compound	space group	theory	result
monoclinic La7LuNb24O72	No. 8	HSE06 hybrid DFT	computed band gap including spin-orbit coupling 3.30 eV
rhombohedral Zr12CuC8	No. 166	r2SCAN meta-GGA	heat of formation -0.76 eV/atom